Computed values

crystal  symmetry  method  volume per atom [Å³ per atom]
CaMgGe  F-43m  PBE+D3  25.5